Simulation summary

the gas-phase reaction GeH3(nPr) → GeH4 + propene was studied in r²SCAN-D4//ωB97M-V (remark: not checked against measurements), where its enthalpy of activation, ΔH‡, at T = 298 K for one step equals 309.7 kJ/mol.

The reaction [C6H6N]* + MoCl5 → Cl* + [C6H6N]MoCl4 at a full inhibitor layer of aniline (bound by aniline + OH* → C6H6N* + H2O; 4.2 per nm²) on Cu2O(100) with 5.6 bridging OH per nm² (a model of copper's native oxide) (1.43 nm² cell, gas at 10 Pa) was studied in transition-state theory on HSE06-D3(BJ)//r²SCAN+rVV10 (remark: not checked against measurements; a surface atom is drawn up, over an unknown barrier; from a constrained structure, not a true saddle; in the adsorbed product the ligand only bridges to the surface; its electronic state is in doubt; other bonds change too; with estimated vibrations), where its common logarithm of the rate coefficient for the reverse process (per second) at 400 °C equals 5.9.

Within HSE06 ΔSCF on r²SCAN geometries, an In atom (neighbours O at 2.12, 2.19, 2.21, 2.24 and 2.30 Å; H at 1.83 Å; nearest metal Ga at 3.14 Å; 1.83 Å from the defect) at interstitial H (charge -1; as H on metal; nearest metals In at 1.8 Å, In at 2.1 Å, Zn at 2.5 Å, Ga at 2.5 Å and Zn at 3.2 Å) in amorphous 4:2:3 indium-gallium-zinc oxide (remark: not checked against measurements; a learned potential made the glass; usually not the lowest form at this charge; without the cell's charged background, about 0.2 eV higher per unit of positive charge) is found to have an In 3d core-level binding energy shift relative to the In average in the defect-free film of -0.29 eV.

Within HISS + transition-state theory with a kT/h prefactor, a carbon dangling bond with three silicon back bonds near the interface between SiO₂ and the polar surfaces of 4H-SiC (0.8 Å into the 4H-SiC from interface 2, the C face, (000-1), of 4H-SiC against SiO2, total charge +1, reaction: among the atoms of C-H + H on an anion, a step that breaks C-H and C-H and forms H-H) (remark: one path at one site in one model; a more direct path may be much lower; a higher saddle may be missing; the same calculation in HSE06 missed its lab check) is found to have an order of magnitude, log10(k/s⁻¹), of the forward rate with zero-point vibrational energy correction at 125 °C of -25.1, an order of magnitude, log10(k/s⁻¹), of the forward rate with zero-point vibrational energy correction at 400 °C of -9.3, a zero-point-corrected log10 of the reverse reaction rate in s⁻¹ at 125 °C of 0.6 and a zero-point-corrected log10 of the reverse reaction rate in s⁻¹ at 400 °C of 5.9.

A Ga atom (neighbours O at 1.83, 1.85 and 1.91 Å; H at 1.62 Å; nearest metal Ga at 2.86 Å; 1.62 Å from the defect) at an O vacancy holding one H (charge 0; as H on metal; the missing O was bonded to 1 In and 3 Ga; nearest metals Ga at 1.7 Å, In at 2.2 Å, Ga at 2.3 Å, Ga at 2.4 Å and Ga at 3.0 Å) in amorphous 1:3:2 indium-gallium-zinc oxide was studied in LAK on r²SCAN geometries (remark: not checked against measurements; a learned potential made the glass; the isotropic part lacks core polarization; this form is never the stable one in HSE06), where its isotropic hyperfine coupling a_iso of gallium-69 equals 192 MHz, its smallest-magnitude principal value of the ⁶⁹Ga hyperfine tensor equals 176 MHz, its intermediate-magnitude principal value of the ⁶⁹Ga hyperfine tensor equals 177 MHz and its ⁶⁹Ga hyperfine principal value (largest in magnitude) equals 225 MHz.

Within rev-vdW-DF2//PBE0-D3(BJ), the gas-phase reaction Co(CO)3(NO) → Co(CO)3 + NO (remark: not checked against measurements) is found to have a 298 K enthalpy of reaction of 304.6 kJ/mol.

Mg on Sb's site in rhombohedral Sb2Te3 [R-3m] was studied in DD-RSH-CAM (remark: this method missed its lab check), where its upper limit of the stable charge-state range equals 0.00 e and its minimum stable charge state equals -1 e.

Within LDA, aluminum and cerium co-doped monoclinic Hf₀.₅Zr₀.₅O₂ (P21/c) on 12.5% and 6.25% of cation sites respectively, with 3.12% of O sites vacant for charge compensation (zero external stress, random alloy modelled by one Hf₁₃Zr₁₃Al₄Ce₂O₆₂ SQS) (remark: not checked against measurements) is found to have a ΔE vs. Pca2_1 of -37.0 meV per formula unit.

An O atom (bonded to 3 In; 2.73 Å from the defect) at an O vacancy holding one H (charge -1; as H on metal; the missing O was bonded to 2 In and 2 Zn; nearest metals Ga at 1.6 Å, In at 1.6 Å, Zn at 2.1 Å, Ga at 3.2 Å and Zn at 3.4 Å) in amorphous In-Ga-Zn oxide (In:Ga:Zn = 3:1:1) was studied in r²SCAN (remark: not checked against measurements; a learned potential made the glass; it may ionize in a larger cell; metals trap two of the electrons, and in HSE06 such forms are almost never as stable as charge +1; without the cell's charged background, about 0.2 eV higher per unit of positive charge; with the core hole its sign may differ), where its initial-state O 1s core-level binding energy shift relative to the O average in the defect-free film equals -0.52 eV and its initial-state ΔBE(O 1s) vs. the same atom without the defect equals -0.10 eV.

the gas-phase addition reaction of MoO₂I₂ with SiH₂Cl₂ giving MoO(SiH₂ClO)ClI₂ was studied in transition-state theory with Eckart tunneling on ωB97M-V//ωB97X-D3(BJ) (remark: not checked against measurements; may be far slower at low pressure), where its log10 of the high-pressure-limit rate constant (cm³ molecule⁻¹ s⁻¹) at 100 °C equals -26.6, its log10 of the high-pressure-limit rate constant (cm³ molecule⁻¹ s⁻¹) at 200 °C equals -24.3, its log10 of the high-pressure-limit rate constant (cm³ molecule⁻¹ s⁻¹) at 300 °C equals -22.7 and its log10 of the high-pressure-limit rate constant (cm³ molecule⁻¹ s⁻¹) at 400 °C equals -21.6.

an adsorbed N atom on γ-TiAl(110) with Al termination was studied in r²SCAN+rVV10//rev-vdW-DF2 (remark: the same calculation in rev-vdW-DF2 missed its lab check; the slab's lower magnetic state isn't used), where its formation energy referenced to gas-phase NH₃ and H₂ equals -1.25 eV.

Within r²SCAN+rVV10 on r²SCAN geometries, the recoil ejection of O from the surface of bare α-quartz SiO2(0001), closed by siloxane bridges (kick 25° from the outward normal at a random open azimuth to the O atom, which has 2 O-Si bonds to the surface and is outermost, 1.44 nm² cell at 0 K) (remark: not checked against measurements) is found to have an energy required to fully detach neutral O without re-optimisation of any atomic positions of 9.10 eV.

Within DD-r²SCAN + one-dimensional multiphonon theory with HSE06 coupling, tantalum at the silicon position in beta-Si₃N₄ [#176] (total magnetic moment 1 μB for q = -2 and 0 μB for q = -3) (remark: one vibration describes it poorly; the repulsion is overstated; such values missed their lab check badly, and real capture can be far faster) is found to have a direct NMP electron capture cross section, 300 K, charge state -2 of 1.5e-24 cm².

Within optB88-vdW//rev-vdW-DF2, ZnCl₂(ads) → ZnCl(ads) + Cl(ads) on the Ni(111) surface (remark: the same calculation in rev-vdW-DF2 missed its lab check) is found to have an intrinsic activation energy of the surface step, from the adsorbed reactant of 0.06 eV and a transition-state energy referenced to the vapor-phase reactant of -1.69 eV.

The reaction Hf(MeCp)2Me(OMe) → Hf(MeCp)2(OMe)* + Me* (Hf(MeCp)2Me(OMe) = methoxo(methyl)bis(methylcyclopentadienyl)hafnium) on bare a-Al₂O₃ (cell footprint 1.11 nm², gas pressure set to 10 Pa) was studied in transition-state theory on r²SCAN+rVV10 (remark: this method missed its lab check on sticking probabilities; no saddle was found; one patch of a glass that a learned potential made; the adsorbed molecule has a nearly broken bond; the product can fall back, so it assumes a further step that takes 1 s), where its base-10 logarithm of the per-site net rate in s⁻¹ at 150 °C, assuming no competing reactions equals 4.1, its base-10 logarithm of the per-site net rate in s⁻¹ at 250 °C, assuming no competing reactions equals 4.1, its base-10 logarithm of the per-site net rate in s⁻¹ at 350 °C, assuming no competing reactions equals 4.0 and its base-10 logarithm of the per-site net rate in s⁻¹ at 450 °C, assuming no competing reactions equals 2.6.

MoSi₂ [#139] was studied in PBEsol on rescaled r²SCAN geometries (remark: not checked against measurements), where its bulk Sharvin conductance per unit area in the [100] direction at room temperature equals 0.118 ×10¹⁵ S/m².

a (101̄0)-cut slab of B4 (wurtzite, P63mc) AlN with 6 cationic layers and vacuum on both sides (2×1 slab, coverage of 2 H₂O per 31 Å² on each face) was studied in r²SCAN+rVV10 (remark: not checked against measurements), where its vertical distance from cation layer 1 to cation layer 2, counted from the surface and averaged over the upper and lower faces equals 2.700 Å, its vertical distance from cation layer 2 to cation layer 3, counted from the surface and averaged over the upper and lower faces equals 2.688 Å and its vertical distance from cation layer 3 to cation layer 4, counted from the surface and averaged over the upper and lower faces equals 2.687 Å.

Within r²SCAN+rVV10, GaCl₃ adsorbed on the clean Ru(0001) surface (coverage 0.99 × 10¹⁴ cm⁻², molecular state) (remark: at best metastable, as a reacted form is lower in r2SCAN+rVV10) is found to have a minimum Cl-Ru distance between adsorbate Cl and surface Ru of 2.62 Å, a minimum Ga-Ru distance between adsorbate Ga and surface Ru of 2.54 Å and a largest change in gallium-chlorine bond length on adsorption of 0.154 Å.

Within HSE06, H interstitial in a stack of monoclinic HfO₂(010) between two TiN(001) electrodes with 7.5 more O per nm² (N = 9.4×10¹³ cm⁻², 2.1 Å from the electrode's outermost plane at interface 1) (remark: one site in one model; only its sign was checked against measurements) is found to have an electron Schottky barrier shift (positive if the effective work function rises) of -0.01 eV.

the intermediate in the aqueous cleavage of the Ti-N bond of Ti(OH)3-NH2 (a cluster model of the oxidised surface of a nitride of Ti) by F⁻ (3 further explicit waters, etchant at 1 mol/L, a path on which the metal first binds the new group; at this point: with the bond whole and a new group other than water on the metal) was studied in ωB97M-V/SMD//B3LYP-D4, where its Wiberg bond index (WBI) for the Ti-N bond to the departing group equals 0.34, its IAO charge on the central Ti atom equals 1.42 e, its IAO charge on the leaving N equals -0.79 e and its Wiberg bond order (WBO) of the new titanium–fluorine bond equals 0.54.

Within transition-state theory on r²SCAN+rVV10, tetrakis(dimethylamido)titanium adsorbed on a full inhibitor layer of aniline (bound by aniline + OH* → C6H6N* + H2O; 2.7 per nm²) on a-TiO₂ slab with 4.1 surface OH per nm² (1.46 nm² supercell) (remark: not checked against measurements; it binds more strongly between the inhibitors; one patch of a glass that a learned potential made; rates may be too high at low temperature; with estimated vibrations) is found to have an Arrhenius activation energy E_a,des for desorption of the intact molecule, T = 250 °C of 1.02 eV, a log10(A_des / s⁻¹) for molecular desorption at 250 °C of 18.8, a log10 of the molecular desorption rate constant in s⁻¹ at 150 °C of 6.7, a log10 of the molecular desorption rate constant in s⁻¹ at 250 °C of 9.0 and a log10 of the molecular desorption rate constant in s⁻¹ at 350 °C of 10.6.

Within r²SCAN+rVV10, an inhibitor layer of butylsilane (bound by SiH3(nBu) → SiC4H11* + ½ H2) on pristine TiN(100) (1.78 nm² supercell, coverage of 0.6 molecules/nm²) is found to have a mean d(Si-Ti) of the bonds to the surface of 2.85 Å, an average Bader partial charge of the largest surface-bound fragment of a molecule of -0.53 e and a change in the cell's dipole moment from the uninhibited surface (positive if its positive end points outward) of -0.25 e Å.

the elementary step CHCHCCCH* → CHCHCCC* + H* at the Ni/Si-terminated (111) surface of NiSi was studied in harmonic transition-state theory on rev-vdW-DF2 (remark: this method missed its lab check on barriers), where its log10 of the forward rate constant in s⁻¹ at 200 °C equals -6.2, its log10 of the forward rate constant in s⁻¹ at 300 °C equals -2.8, its log10 of the forward rate constant in s⁻¹ at 400 °C equals -0.3 and its log10 of the reverse rate coefficient in s⁻¹ per surface site at 300 °C, for unit coverages of the reacting species equals 1.2.

The reaction 1/2 H2(g) → H(surface) on initially bare Cu(110), after adsorbing 22.3 H per nm² (0.72 nm² cell) was studied in rev-vdW-DF2//r²SCAN+rVV10 (remark: r2SCAN+rVV10 missed its lab check), where its mean differential reaction energy over the range from zero to this coverage equals 0.00 eV and its mean energy of reaction for raising the coverage from 16.7 per nm² to this value equals 0.26 eV.

Within PBEsol on HSE06 geometries, an oxygen–silicon divacancy in HfSiO₄ [#141] (charge -1, spin 1/2, about C1 symmetry, nucleus: Si with 4 O at 1.62 to 1.63 Å, 5.46 Å from the atom with the most spin) (remark: this charge is never the stable one) is found to have a spin density integrated over the atom's Voronoi cell of 0.001 electrons.

Within r²SCAN, the 13 non-hydroxyl O atoms (those within 4 Å of the defect) at interstitial H (charge -1; as a hydroxyl; nearest metals Ga at 2.4 Å, Zn at 2.4 Å, Ga at 2.7 Å, Ga at 2.9 Å and Ga at 2.9 Å) in amorphous Ga-Zn oxide (Ga:Zn = 2:1) (remark: not checked against measurements; a learned potential made the glass; metals trap two of the electrons, and in HSE06 such forms are almost never as stable as charge +1; includes a lasting rearrangement of the glass; without the cell's charged background, about 0.2 eV higher per unit of positive charge) is found to have a mean O 1s binding energy shift in the initial-state approximation, relative to the same atoms without the defect of 0.04 eV.

Within r²SCAN, H interstitial in amorphous In-Ga-Zn-O (In:Ga:Zn = 2:1:3) (charge state 0, H–Zn bond lengths 1.61, 1.74 and 1.88 Å, nearest H–O distance 2.17 Å) (remark: a learned potential made the glass) is found to have a Bader charge of H of -0.26 e.

Within r²SCAN+rVV10, EtCOOH adsorbed on Mo(110), with half a layer of O in threefold hollows (2×1) (coverage 0.89 × 10¹⁴ cm⁻², molecular state) is found to have a minimum O-Mo distance between adsorbate O and surface Mo of 2.18 Å, a shortest H···O hydrogen-bond distance in O-H···O, adsorbate as donor of 1.50 Å, a largest change in carbon-oxygen bond length on adsorption of -0.069 Å, a largest change in oxygen-hydrogen bond length on adsorption of 0.069 Å and a largest change in C-C bond length on adsorption of 0.021 Å.

Within RPBE on rescaled r²SCAN geometries, an unsupported 0.59-nm-thick nanosheet with (001) faces, made of NbAs [#109] (4-atomic-layer asymmetric slab, ordered N adsorption on the Nb-terminated top side at 8.3 × 10¹⁴ atoms/cm², 300 K, conduction along the high-conductance in-plane <100> axis) (remark: not checked against measurements) is found to have a conductance per unit width in the ballistic limit of 5.98 G₀/nm, an area-specific ballistic conductance G_bal/A of 0.780 ×10¹⁵ S/m², a ballistic conductance per unit area relative to bulk of 14.6, a ratio of electrical conductivity to that of the bulk for a common constant relaxation time of 11.1 and a ballistic conductance relative to the clean film along the same crystal direction of 1.68.

Within rev-vdW-DF2 with HSE06 band edges, silicon at the magnesium position in rutile MgF₂ [#136] (atoms exchanged with reservoirs of the pure elements) (remark: an unsure finite-size correction; not checked against measurements) is found to have a formation energy for E_F in the middle of the band gap of 3.11 eV and a thermodynamically stable charge state at E_F = E_VBM + E_g/2 of 2 e.

Within ωB97X-D3(BJ), gaseous CdF⁺ (singlet, cation of: cadmium monofluoride) is found to have a Cd partial atomic charge (Hirshfeld) of 1.27 e and a F partial atomic charge (Hirshfeld) of -0.27 e.

Within r²SCAN-D4//ωB97X-D3(BJ), the reactant complex of the gas-phase ligand exchange Rh(CH2CHCHCH2)Cp + AlH3 → RhH(CH2CHCHCH2) + AlH2Cp (singlet spin state) (remark: not checked against measurements) is found to have an enthalpy minus the summed enthalpies of the isolated reactants, all at 298 K of -112.6 kJ/mol.